Simulation summary

Crystal, Symmetry, Case, Method, Remark, IP [eV]
trigonal AsBiHg, "P3m1, trigonal", "(112̄0) surface, 6.1 Å thin film", r2SCAN meta-GGA, -, 4.54
AsS₆Sb₃, -, isolated sheet, HSE06 hybrid DFT, doubtful: it relaxed to a cell whose proportions differ from the given one's by over 8%, 5.96
GaTaO4, C2/m, "(100) surface, 12.0 Å film", r2SCAN meta-GGA, -, 4.83
orthorhombic Ba₂Bi₂Zn, "Cmc2₁, orthorhombic", "(100) surface, 7.3 Å thin film", EV93, -, 3.01
monoclinic Bi₂FInO₄, "C2/m, monoclinic", "(010) surface, 6.8 Å thin film", DFT (PBEsol), -, 6.00
rhombohedral BaBi₂O₄, "R3̄m, rhombohedral", "isolated sheet, 3 monolayers", r2SCAN+rVV10, -, 4.70
trigonal N₂STh₂, "P3̄m1, trigonal", "(112̄0) surface, 8.0 Å thin film", r2SCAN meta-GGA, -, 3.84
InGa2AlO6, C2/c, "(001) surface, 5.2 Å film", HISS, -, 8.77